According to PBEsol on r2SCAN geometries, the point defect Mg_Ir in IrO2 (space group P4_2/mnm) (rich limits set by the pure elements or spontaneous vacancies, ignoring other compounds) (remark: not checked against measurements) has a solution energy (Ir-rich, Mg from bulk Mg) of -3.93 eV and a solution energy (O-rich, Mg from bulk Mg) of -6.59 eV.
At the r2SCAN+rVV10 level, aniline adsorbed on clean GaP(110) (coverage 0.80 per nm², intact) shows a shortest bond from adsorbate N to surface Ga of 2.12 Å, a largest change in C-N bond length on adsorption of 0.048 Å, a largest change in N-H bond length on adsorption of 0.021 Å and a largest change in C-C bond length on adsorption of -0.010 Å.
According to r2SCAN+rVV10, a Ga atom (in C2H6Ga; bonded to 2 C, and to 2 N of the surface) of the adsorbed product of the step N-H* + GaMe3 → N-GaMe2* + CH4 on GaN(10-10), with one NH2 on each top Ga and one H on each top N (coverage 1.01 per nm²) (remark: the product may have lower forms) has a shortest bond length Ga-C of 1.99 Å, a longest bond length Ga-C of 2.00 Å, a shortest bond length Ga-N (to the surface) of 2.00 Å, a longest bond length Ga-N (to the surface) of 2.03 Å and a height above the adsorbate-free surface's top heavy atom of 0.2 Å.
According to ωB97X-D3(BJ), gaseous Mo(CO)5(py) (name: pentacarbonyl(pyridine)molybdenum) has a largest C-Mo-N angle of 180 degrees.
According to r2SCAN+rVV10, Y,Gd-codoped polar orthorhombic (Pca2_1) ZrO2 with Y on 3.12% and Gd on 3.12% of the cation sites and compensating vacancies on 1.56% of the O sites (stress-free, one quasi-random Zr30YGdO63 cell) has an effective coordination number of O of 3.4 and a mean bond length of O of 2.148 Å.
According to DFT-PBEsol, grain-boundary Zn in fcc Cu (Σ13 symmetric tilt, plane (510), axis [001]) (1.02 solute atoms per nm²) (remark: the same calculation in r2SCAN missed its lab check) has a segregation energy from its most stable site in bulk Cu (negative if bound) (most stable site) of -0.23 eV.
According to HISS, a-La2O3/a-HfO2 interface with a nearby oxygen vacancy (0.5 Å into the amorphous HfO2 from interface 1, at a site bonded to 2 Hf + 2 La) (remark: one site in one model; the same calculation in HSE06 missed its lab check) has an effective correlation energy U (charge 0) of 0.73 eV and an effective correlation energy U (charge -1) of 0.11 eV.
At the LAK with a full core hole on r2SCAN geometries level, an O atom (neighbours Zn at 1.94 Å (which has 4 O), Zn at 2.05 Å (5 O), In at 2.18 Å (5 O), In at 2.24 Å (6 O)) in amorphous In-Zn mixed oxide with a molar In-to-Zn ratio of 1:2 (defect-free, quenched sample 5, 1 eV broadening, energy scale calibrated to ZnO's measured peak) (remark: not checked against measurements; a learned potential made the glass) shows a peak cross-section of the O K-edge absorption (1st of 3 peaks) of 1.02 Mb, a peak cross-section of the O K-edge absorption (2nd of 3 peaks) of 0.90 Mb and a peak cross-section of the O K-edge absorption (3rd of 3 peaks) of 0.33 Mb.